formula, space group, system, method, remark, result
tetragonal PbTiO3, P4mm, "O vacancy, site 1b at 0.5 0.5 0.84", DD-RSH-CAM, further charges may be stable, emission width at 300 K (hole capture at charge +1) 0.79 eV
sulvanite Cu3VS4, P-43m, "(111) surface, ending in 3 Cu over S, from the bulk band edges", HSE, -, ionization energy 6.76 eV
Mg5SeS4, I4/mmm, S on Se's site, r2SCAN with HSE06 band edges, "Its formation energy is below zero at every Fermi level, so either the crystal takes up this defect in bulk, or a competing phase that would limit it isn't listed", transition level above valence band (+1/0) 0.09 eV; transition level below conduction band (+1/0) 3.43 eV
double perovskite TiNiLa2O6, -, "neutral missing nickel atom, in the nickel-rich limit", r2SCAN+U, -, change of net moment 0.0 μB
ZnRb2H4, #62, zinc interstitial, r2SCAN with HSE06 band edges, -, zero phonon line (electron capture at charge +1) 2.81 eV; relaxation energy (electron capture at charge +1) 1.72 eV; mean phonon energy (electron capture at charge +1) 47 meV; classical barrier to nonradiative capture (electron capture at charge +1) 0.17 eV; emission peak if radiative (electron capture at charge +1) 1.09 eV; emission width at 300 K (electron capture at charge +1) 0.79 eV
Ga3Ru(111) surface, #136, terminated by Ga over 2 Ga, r²SCAN, -, work function 4.56 eV
SnCdCu2Se2S2, #5, missing copper atom, r2SCAN with HSE06 band edges, -, transition level above valence band (0/-1) 0.04 eV; transition level below conduction band (0/-1) 0.81 eV
alpha-boron, -, "carbon substitutional, Wyckoff site 18h, x = 0.12, y = 0.88, z = 0.39, growth conditions giving the lowest defect formation energy", r2SCAN with HSE06 band edges, further charges may be stable, formation energy with Fermi level in mid gap 2.23 eV
SbAs3Se6, P21/m, "Sn on Sb's site, in the growth that favours it most", r2SCAN+rVV10 with HSE06 band edges, -, formation energy with Fermi level at valence band top (charge +1) 0.80 eV; formation energy with Fermi level at valence band top (charge 0) 0.67 eV; formation energy with Fermi level at valence band top (charge -1) 0.67 eV
GdLa15O24, #5, -, r²SCAN, -, volume 18.2 Å³ per atom
Ir3LaSi7(11-23) surface, #167, "terminated by Si over Si and 2 Si, from the bulk band edges", HSE, -, ionization energy 4.39 eV
ULi4O5, #87, substitutional zinc impurity at the lithium site, r2SCAN with HSE06 band edges, further charges may be stable, emission width at 300 K (hole capture at charge 0) 0.53 eV